DFT results

oxygen vacancy in amorphous indium–gallium oxide (In:Ga atomic ratio 1:1), structure 6, 180 atoms per cell
functional: DD-PBE0
remark: a learned potential made the glass; not checked against measurements
long-range Em from the lowest-energy site in the +2 charge state: 1.53 eV

oxygen vacancy in amorphous In–Ga–Zn–O (In:Ga:Zn = 3:2:1), structure 3, 174 atoms per cell
functional: DD-PBE0
remark: a learned potential made the glass; not checked against measurements; corrected for the glass's own relaxation
long-range Em from the lowest-energy site in the +2 charge state: 1.22 eV

oxygen vacancy in amorphous In–Ga–Zn–O (In:Ga:Zn = 1:2:1), structure 6, 171 atoms per cell
functional: DD-PBE0
remark: a learned potential made the glass; not checked against measurements
long-range Em from the lowest-energy site in the +2 charge state: 1.48 eV

interstitial hydrogen in amorphous Ga2O3, structure 8, 180 atoms per cell
functional: DD-PBE0
remark: a learned potential made the glass; the activation energy is too high, to judge by measurements
long-range Em from the lowest-energy site in the +1 charge state: 1.34 eV

oxygen vacancy in amorphous In–Ga–Zn–O (In:Ga:Zn = 5:1:3), structure 2, 168 atoms per cell
functional: DD-PBE0
remark: a learned potential made the glass; not checked against measurements; the highest saddle's energy is only estimated; corrected for the glass's own relaxation
long-range Em from the lowest-energy site in the +2 charge state: 1.29 eV

hydrogen interstitial defect in a-In-Zn-O, In/Zn = 5/1, structure 3, 174 atoms per cell
functional: DFT (r2SCAN)
remark: a learned potential made the glass; the activation energy is too high, to judge by measurements; corrected for the glass's own relaxation
long-range Em from the lowest-energy site in the +1 charge state: 1.16 eV

an O vacancy in amorphous In-Ga oxide (In:Ga = 1:5), 180-atom sample no. 8
functional: hybrid DFT (HSE06)
remark: a learned potential made the glass; not checked against measurements
long-range Em from the lowest-energy site in the +2 charge state: 1.58 eV

hydrogen interstitial defect in a-In-Zn-O, In/Zn = 1/2, structure 2, 156 atoms per cell
functional: HISS
remark: a learned potential made the glass; the activation energy is too high, to judge by measurements; corrected for the glass's own relaxation
long-range Em from the lowest-energy site in the +1 charge state: 1.52 eV